Computed values

We ran r²SCAN+rVV10 with HSE06 band edges on a Li substitutional on Cd in Cd₂HgS₃ (Cmc2₁) and found that its transition level above valence band (+1/-1) is 0.20 eV and its transition level below conduction band (+1/-1) is 1.41 eV.
We ran r²SCAN+rVV10 with HSE06 band edges on an O vacancy defect in ilmenite-type SnTiO₃ (in the growth that favours it most) (remark: further charges may be stable) and found that its formation energy with Fermi level in mid gap is 2.30 eV.
When a chemically disordered alloy of Ti₃Te₃Se (C2/m) is calculated with r²SCAN+rVV10, the volume is 23 Å³/atom.
We ran r2SCAN on the (101) facet of Al₄IrGe (I4₁/amd) (top layer Ge, then 2 Al) and found that its work function is 4.9 eV.
When the (71-2) surface of Os4Al13 (C2/m) (ending in Os4Al13 over Os4Al13) is calculated with r2SCAN, the outer atoms move out from slab middle (Os) is -0.17 Å.
We ran r²SCAN with HSE06 band edges on Ba vacancy in Ba3Al(BO3)3 (R-3) and found that its transition level above valence band (-1/-2) is 1.90 eV and its transition level below conduction band (-1/-2) is 4.44 eV.
We ran r²SCAN+rVV10 on the (001) facet of La₂BaS₄ (Pnma) (top layer S, then S and Ba) and found that its outer atoms move out from slab middle (S) is -0.18 Å.
We ran r²SCAN with HSE06 band edges on a Be vacancy defect in CdBeGe₂P₄ (I4̄) (remark: further charges may be stable) and found that its zero phonon line (hole capture at charge -1) is 0.95 eV, its relaxation energy (hole capture at charge -1) is 0.26 eV, its emission peak if radiative (hole capture at charge -1) is 0.69 eV and its emission width at 300 K (hole capture at charge -1) is 0.28 eV.